Computed values

optB88-vdW predicts that Sr2TiSnO6 (I4/m) ((001) in-plane biaxial strain of -2.4%) has a m_e* of 0.53 m₀.
vdW-DF2 predicts that Zn2TiSnO6 (R3) has a m_e* of 1.29 m₀.
PBEsol gives WMo3Ir2Pt2 (Pmm2) (+2.4% uniaxial strain along [010]) a first-shell Mo bond distance (max.) of 2.809 angstrom and an average lateral strain of -0.564 %.
MACE-MPA-0 (machine-learned potential) gives Mn2AlAs3 (P-6m2) (pressure: 9 GPa) a volume per atom of 15.1 Å3/atom.